r2SCAN gives a Ca substitutional on Ba (CaBa) (10-fold site) in barium trisulfide (P2$_{1}$2$_{1}$2) (1 out of 8) a length of lattice vector a of 8.384 Å, a b-axis length of 9.982 Å, a c of 5.061 Å, a mean distance between the dopant and its 10 nearest neighbours of 3.176 Å and a volume change per atom of -2.483 %.
vdW-DF-cx gives a Pd substitutional on Co (PdCo) in CoHfSi (Pnma) (1 out of 8) a N(E) within ~0.4 eV of E$_{F}$ of 0.682 states/eV per atom.
AM05 predicts that a neutral missing Ge atom (VGe) (site 3 of 3) in IrGe$_{2}$ (C2/m) (36-atom supercell, Ge-rich conditions) (remark: doubtful: it includes the strain energy of another functional's geometry) has an E$_{form}$ of 2.26 eV.
r2SCAN predicts that a neutral missing Hf atom (VHf) in IrHfGe (Pnma) (24 atoms per supercell) has a N(E) within ~0.4 eV of E$_{F}$ of 0.414 states/eV per atom.
optB88-vdW predicts that Sc$_{6}$Te$_{3}$S$_{2}$ (C2) has an enthalpy of formation of -1.35 eV atom⁻¹.
SevenNet-l3i5 (machine-learned potential) gives a neutral missing Ga atom (VGa) (site 2 of 3) in Ga$_{8}$AgMg$_{2}$ (P4/mmm) (33-atom cell, μ$_{i}$ = μ$_{i}$(pure element)) an E$_{form}$ of 0.30 eV.
HSE06 predicts that Cd4Hg3S6Se (R3m) (remark: doubtful) has a calculated widest gap in the density of states around E$_{F}$ of 0.657 eV.
HSE06 gives Al$_{2}$In$_{2}$Cu$_{4}$S$_{6}$TeSe (P1) a mean interatomic distance between tellurium and its 4 nearest neighbouring atoms of 2.608 Å.
r2SCAN gives neutral C in an interstitial position (C$_\text{i}$) in Pt$_{2}$MoSiGe$_{2}$ (Pmc2$_{1}$) (24 atoms per supercell) a N(E) within ~0.4 eV of E$_{F}$ of 0.266 states/eV per atom.
PBEsol gives a neutral missing Se atom (VSe) (site 2 of 2) in Ge$_{5}$S$_{2}$Se$_{2}$Te (Cm) (30 atoms per supercell) a mean radial displacement of the defect's first coordination shell (positive outward) of -0.334 Å and a maximum change in position of a host atom of 0.847 Å.
r2SCAN predicts that an As substitutional on Si (AsSi) in high-pressure clinoenstatite (magnesium metasilicate) (1 out of 8) has a total spin magnetic moment of the cell of 1 μB and a maximum local spin moment of 0.266 μB.
MACE-MPA-0 (machine-learned potential) gives the (100) surface of SnTe3 (P4/nmm) (6.6 Å film) a γ$_{surf}$ of 0.27 J/m2.
HSE06 gives Mn$_{2}$NbHf(110) (P4/mmm) (6.5 Å thick) a N(E) within ~0.2 eV of E$_{F}$ of 0.521 states/eV per atom, a degree of spin polarisation around E$_{F}$ of -23.60 % and a maximum local spin moment of 3.479 μB.
PET-MAD-S 1.6 (machine-learned potential) gives IrBiSe (P21/c) a minimum optical phonon frequency ω$_{min}$ at the Γ point (imaginary modes negative) of 73.78 1/cm.
r2SCAN gives Ga$_{4}$InAs$_{4}$Sb (Imm2) a harmonic mean of the directional hole effective masses of 0.066 m_0.
In the lab, Mg2GeO4 (spinel, Fd-3m) shows an optical gap of 5.1 eV (film, spectroscopic ellipsometry). LDA predicts that magnesium orthogermanate (Pbam) has a calculated lowest direct band-gap energy E$_{dir}$ of 3.525 eV.
LDA predicts that Li substituting for Pd (next to 3 Ca and 6 In) in CaPdIn (P31m) (1 in 9) (remark: doubtful: it includes the strain energy of another functional's geometry) has a substitution energy of 1.18 eV.
r2SCAN gives ZnBeMgTe$_{3}$(11$\bar{2}$0) (P3m1) (6.4 Å thick) a γ$_{surf}$ of 0.33 J/m2.
HSE06 gives a Cd substitutional on Ag (CdAg) in InAgSiSe$_{4}$ (I$\bar{4}$) (doped with 12.5% cadmium) a calculated widest gap in the density of states around E$_{F}$ of 2.094 eV and a calculated electronic gap between occupied and empty levels of 0.000 eV.
r2SCAN gives SnPd$_{2}$Sc$_{2}$(0001) (R$\bar{3}$m) (14.7 Å thick) a work function Φ of 3.02 eV.
r2SCAN predicts that ScNaCs$_{2}$H$_{6}$(110) (Fm$\bar{3}$m) (9.4 Å thick) has a γ$_{surf}$ of 0.33 J/m2.
HSE06 predicts that the (101) surface of YAu4Sn (P4/mmm) (13.5 Å film) has a N(E) within ~0.2 eV of E$_{F}$ of 0.320 states/eV per atom.
PBEsol gives a La substitutional on Ba (LaBa) in Zn$_{3}$MgBa$_{2}$Si$_{4}$ (P$\bar{4}$m2) (1 out of 8) a substitution energy of -0.79 eV.
r2SCAN predicts that Ga$_{4}$Cu$_{4}$Ca$_{3}$(100) (I$\bar{4}$3m) (11.2 Å thick) has a work function Φ of 4.27 eV.
SOGGA predicts that a neutral Y-on-Ga antisite in YGa2AlN4 (Pmm2) (32-atom cell, from the pure elements) (remark: doubtful: it includes the strain energy of another functional's geometry) has an E$_{form}$ of -1.55 eV.
HSE06 gives neutral antisite Ag on the Ga sublattice (AgGa) (next to 6 Ag and 6 Ga) in Ga$_{5}$ZnAg$_{6}$ (C2/m) (36 atoms per supercell) a N(E) within ~0.4 eV of E$_{F}$ of 0.270 states/eV per atom.
r2SCAN gives CuLaSrSe$_{3}$(010) (P2$_{1}$/m) (8.2 Å thick) an ionization energy of 4.64 eV.
Stillinger-Weber (force field) predicts that Zn$_{8}$Hg$_{2}$S$_{2}$Te$_{5}$Se$_{3}$ (C2) has a bulk modulus K of 68 GPa.
PBEsol gives Al$_{3}$PtCo$_{2}$ (P4/mmm) a bulk modulus K of 198 GPa.
LDA gives neutral antisite As on the I sublattice (AsI) in TeAsI (P2$_{1}$/m) (24 atoms per supercell) a calculated widest gap in the density of states around E$_{F}$ of 0.952 eV and a calculated electronic gap between occupied and empty levels of 0.000 eV.
r²SCAN+SOC gives a Ga substitutional on Zn (GaZn) in ZnY$_{3}$ (P4/mmm) (1 out of 8) (remark: doubtful: it includes the strain energy of another functional's geometry) a substitution energy of -0.62 eV.
SevenNet-0 (machine-learned potential) gives TaLiO$_{2}$ (P6$_{3}$/mmc) an enthalpy of formation of -2.33 eV atom⁻¹.